Calculated properties

compound & symmetry & case & functional & remark & result \\
\hline
W$_{4}$RuRhAg$_{2}$ intermetallic & #123 & 1 + 1 superlattice & rVV10 & - & density of states within about 0.4 eV of the Fermi level 0.786 states/eV per atom \\
Ir$_{2}$Rh$_{4}$Al$_{3}$Ga$_{3}$ intermetallic & #47 & 1 + 1 superlattice & r2SCAN+SOC & - & density of states within about 0.4 eV of the Fermi level 0.336 states/eV per atom \\
FeRhPt & I4mm & - & DFT (PBEsol) & not the ground state & density of states within about 0.4 eV of the Fermi level 1.251 states/eV per atom; spin polarisation near the Fermi level 14.12 %; largest spin moment on one atom 2.601 μB; magnetocrystalline anisotropy (positive for an easy axis) 0.352 meV/atom; magnetocrystalline anisotropy per volume (positive for an easy axis) 4.236 MJ/m³; orbital moment of the most magnetic element 0.059 μB \\
merenskyite (PdTe$_{2}$) & - & - & r2SCAN+D3(BJ)+SOC & - & density of states within about 0.4 eV of the Fermi level 0.480 states/eV per atom \\
PdAuSn$_{8}$ intermetallic & #21 & 1 + 1 superlattice & SCAN & - & density of states within about 0.4 eV of the Fermi level 0.373 states/eV per atom \\
Ca$_{6}$Mg$_{2}$CN & #123 & 1 + 1 superlattice & LAK & - & density of states within about 0.4 eV of the Fermi level 0.809 states/eV per atom \\
MnCu$_{4}$ZnIn$_{2}$ intermetallic & #123 & - & DFT (r2SCAN) & - & density of states within about 0.4 eV of the Fermi level 0.305 states/eV per atom; spin polarisation near the Fermi level -21.96 %; largest spin moment on one atom 3.892 μB \\
ZrTiSi$_{4}$ (zirconium titanium silicide) & #38 & 1 + 1 superlattice & hybrid DFT (HSE06) & - & density of states within about 0.4 eV of the Fermi level 0.198 states/eV per atom \\
HfCuGa intermetallic & #194 & - & DFT (PBEsol) & - & density of states within about 0.4 eV of the Fermi level 0.624 states/eV per atom \\
HgGeBi$_{2}$ & #122 & - & DFT (PBEsol) & - & density of states within about 0.4 eV of the Fermi level 0.249 states/eV per atom \\
1T-NbTe$_{2}$ & - & - & DFT-LDA & - & density of states within about 0.4 eV of the Fermi level 0.621 states/eV per atom \\
Hf$_{3}$Zr$_{3}$Ru$_{4}$Ir$_{2}$ intermetallic & #123 & 1 + 1 superlattice & optB88-vdW & - & density of states within about 0.4 eV of the Fermi level 0.619 states/eV per atom \\
CrB-type YSi & Cmcm & - & optB86b-vdW & - & density of states within about 0.4 eV of the Fermi level 0.553 states/eV per atom \\
α-SnO & P4/nmm & - & DFT-LDA & - & density of states within about 0.4 eV of the Fermi level 0.055 states/eV per atom \\
HfZrCuAgSn$_{4}$ & #25 & 1 + 1 superlattice & DFT (PBEsol) & - & density of states within about 0.4 eV of the Fermi level 0.427 states/eV per atom \\
Nb$_{6}$GeSb & #115 & 2 + 2 superlattice & DFT (PBEsol) & - & density of states within about 0.4 eV of the Fermi level 0.934 states/eV per atom; shear modulus (Hill average) 78.70 GPa; Young's modulus (Hill average) 207.3 GPa; Poisson's ratio (Hill average) 0.317; longitudinal speed of sound in a polycrystal 5.706 km/s; transverse speed of sound in a polycrystal 2.954 km/s \\
CrRu$_{5}$ intermetallic & #123 & - & LAK & - & density of states within about 0.4 eV of the Fermi level 1.128 states/eV per atom \\
BaSrMgZnSi$_{2}$ & #6 & 2 + 2 superlattice & DFT (r2SCAN) & - & density of states within about 0.4 eV of the Fermi level 0.141 states/eV per atom \\
Co$_{2}$ZrSiGe & #65 & 1 + 1 superlattice & AM05 & - & density of states within about 0.4 eV of the Fermi level 0.673 states/eV per atom \\
Pd$_{3}$CuIn intermetallic & #15 & - & r2SCAN-L & - & density of states within about 0.4 eV of the Fermi level 0.397 states/eV per atom \\
Zr$_{3}$AlC (zirconium aluminum carbide) & #221 & - & DFT (r2SCAN) & doubtful: the average over energy may be far from the value at the Fermi level itself, and can even change the other way & density of states within about 0.4 eV of the Fermi level 0.484 states/eV per atom \\
SmScP$_{2}$ (samarium scandium phosphide) & #166 & - & DFT (PBEsol) & - & density of states within about 0.4 eV of the Fermi level 1.994 states/eV per atom; spin polarisation near the Fermi level 88.31 %; largest spin moment on one atom 5.194 μB \\
TiPtIn intermetallic & #194 & - & hybrid DFT (HSE06) & - & density of states within about 0.4 eV of the Fermi level 0.428 states/eV per atom \\
BaCaAg intermetallic & #63 & - & DFT (PBEsol) & - & density of states within about 0.4 eV of the Fermi level 0.948 states/eV per atom \\
Zr2Ta2SeSTe6 & P3m1 & 1 + 1 superlattice & DFT-LDA & - & density of states within about 0.4 eV of the Fermi level 0.466 states/eV per atom \\
BaSr2CaIr4 & Pm & 2 + 2 superlattice & DFT (r2SCAN) & - & density of states within about 0.4 eV of the Fermi level 0.493 states/eV per atom \\